Q: What does DFT (r2SCAN) give for RuReTa4 (Cmmm)?
A: The magnetic moment is 0.00 μB per atom.